First-principles data

compound; space group; case; theory; remark; result
Sr2PdGa3; P-6m2, no. 187; (11-20) slab, 8.7 Å thick layer; hybrid DFT (HSE06); -; theoretical band gap 0.00 eV
InSbTe3; Pnma, no. 62; free-standing 2D crystal, N = 3 layers; r2SCAN+D3(BJ); -; "average nearest-neighbor distance 2.822 angstrom; vertical height h between the lowest and highest atoms 20.23 angstrom; mean layer spacing 7.339 angstrom"
Pd7CuP2; I4/mmm; (100) surface, 5.8 Å film; hybrid DFT (HSE06); -; WF 4.67 eV
Mg2SnSiAs4; I-4; (100) surface, 15.0 Å film; HISS; -; ionization potential 5.31 eV
Ca3VN3; Cmcm, no. 63; (001) slab, 5.0 Å thick layer; HISS; -; E_vac − E_CBM 1.66 eV
fluorite-type NiSi2; -; (311) slab, 19.5 Å thick layer; DFT (PBEsol); -; DOS near EF (about ±0.2 eV) 0.265 states/eV per atom
Zr3V2Ge3; P6_3/mcm, no. 193; -; r2SCAN+D3(BJ)-ATM; -; DOS near EF (about ±0.4 eV) 0.586 states/eV per atom
HfGe2BiO8; I-4m2; (100) surface, 6.8 Å film; DFT (LDA); -; WF 7.04 eV
Cs2K2HgAs2; R-3m, no. 166; neutral cesium monovacancy, 28-atom supercell; DFT (PBEsol); doubtful; "net spin magnetisation per cell 0.095 μ_B; maximum site-projected spin moment 0.006 μ_B"
YSc4AlN6; Cm, no. 8; carbon substitutional on nitrogen (next to 1 Al, 3 Sc and 2 Y), 1-in-12 replacement; mBJ; -; "theoretical maximum bandgap in the neighbourhood of the Fermi energy 0.722 eV; theoretical energy gap between occupied and unoccupied states 0.000 eV"
antifluorite K2Po; -; (111) slab, 19.1 Å thick layer; HSE12; -; theoretical minimum direct band gap 2.566 eV
Hf2TiNbN4; I-4m2, no. 119; neutral hafnium monovacancy (site 1 of 2), 32-atom supercell; DFT (PBEsol); -; DOS near EF (about ±0.4 eV) 0.377 states/eV per atom
Nb2Co; -; (101) film, about 10 Å thick; OFR2; -; WF 4.08 eV
Na2US3; C2/m, no. 12; (010) slab, 17.8 Å thick layer; DFT (PBEsol); -; surface energy per unit area 1.10 J m⁻²
V2TaNbO8; Cmm2, no. 35; -; DFT (r2SCAN); -; "DOS near EF (about ±0.4 eV) 0.162 states/eV per atom; spin polarization near the Fermi level 99.85 %; maximum site-projected spin moment 1.823 μ_B"
Zr2O; Pnnm, no. 58; -; DFT (PBEsol); -; mean atomic volume 15.4 Å³ per atom
ZrSnS2Te2; P3m1, no. 156; gallium substitutional on tin (next to 6 S), 1-in-8 replacement; r2SCAN+rVV10; -; substitution energy 0.01 eV
Ag2Cu; P4/mmm; neutral N interstitial, 24-atom cell, Ag-rich; OFR2; doubtful: it includes the strain energy of another functional's geometry; energy of formation 1.39 eV
PVS4; C2/m, no. 12; free-standing 2D crystal, N = 2 layers; rVV10; -; "DOS near EF (about ±0.2 eV) 0.431 states/eV per atom; spin polarization near the Fermi level 11.07 %; maximum site-projected spin moment 0.210 μ_B"
Pd2AsTe; P2_1/c, no. 14; -; hybrid DFT (HSE06); -; theoretical band gap 0.00 eV
Ag2In2GeSe6; Cc, no. 9; vanadium substitutional on germanium, 1-in-4 replacement; DFT (LDA); doubtful: the moment doesn't fit the electron count, so bands are partly filled on this k-mesh; "net spin magnetisation per cell 0.889 μ_B; maximum site-projected spin moment 1.025 μ_B"
Y5Ge6; Cmmm; Sb substituting for Ge (9-fold site), 1 in 18; DFT (LDA); -; DOS near EF (about ±0.4 eV) 0.460 states/eV per atom
YSc3Sb4; Cmmm, no. 65; zirconium substitutional on scandium (site 1 of 2), 1-in-12 replacement; r2SCAN+rVV10; doubtful: it includes the strain energy of another functional's geometry; substitution energy 0.64 eV
CoCu2Al4; Cm; (010) surface, 6.9 Å film; hybrid DFT (HSE06); -; DOS near EF (about ±0.2 eV) 0.350 states/eV per atom
PtPd4Ni4; I4/mmm; neutral Ni vacancy, 27-atom cell; r2SCAN+rVV10; -; "DOS near EF (about ±0.4 eV) 0.995 states/eV per atom; spin polarization near the Fermi level -65.60 %; net spin magnetisation per cell 15.65 μ_B; maximum site-projected spin moment 1.097 μ_B"
orthorhombic KNbO3; -; sulfur substitutional on oxygen (5-fold site), 16.7% S substitution; hybrid DFT (HSE06); -; "theoretical maximum bandgap in the neighbourhood of the Fermi energy 2.119 eV; theoretical energy gap between occupied and unoccupied states 2.119 eV"
MgRuGa; -; (110)-cut slab, thickness ~14 Å, Al replacing the outermost Ga atoms; HISS; -; DOS near EF (about ±0.2 eV) 0.319 states/eV per atom
AlB2-type ZrB2; P6/mmm, no. 191; ruthenium substitutional on zirconium, 1-in-8 replacement; hybrid DFT (HSE06); -; DOS near EF (about ±0.4 eV) 0.201 states/eV per atom
Sc4RuCu; P4/mmm, no. 123; -; DFT (r2SCAN); -; DOS near EF (about ±0.4 eV) 0.845 states/eV per atom
MgTiAu4; -; (010) film, about 9 Å thick ({001} on the underlying tetragonal axes); DFT (r2SCAN); -; DOS near EF (about ±0.2 eV) 0.774 states/eV per atom
CoCrP2; Pmc2_1, no. 26; neutral cobalt monovacancy, 32-atom supercell, referenced to the pure elements; DFT (PBEsol); -; energy of formation 1.89 eV
NaInSi2O6; C2/c, no. 15; boron substitutional on silicon, 1-in-8 replacement; r2SCAN+rVV10; -; substitution energy 4.29 eV